First-principles data

r²SCAN+D3(BJ) run on Sr2Ga3 (Cmcm), (001) surface, 6.5 Å film finished: work function = 3.0 eV